DFT results

Crystal & Case & Theory & Remark & ¹⁷O quadrupolar coupling constant C_Q [MHz] \\
\hline
amorphous-phase InGaZnO4 & O atom (bonded to 1 In, 1 Ga and 1 Zn; to 2 In, 1 Ga and 1 Zn without the defect; 2.34 Å from the defect) at an O vacancy holding one H (charge +1; as H on metal; the missing O was bonded to 1 In, 1 Ga and 2 Zn; nearest metals Ga at 1.9 Å, In at 2.3 Å, Zn at 2.6 Å, Zn at 3.1 Å and In at 3.6 Å) & HSE06 on r²SCAN geometries & such values missed their lab check; a learned potential made the glass; includes a lasting rearrangement of the glass & 5.80 \\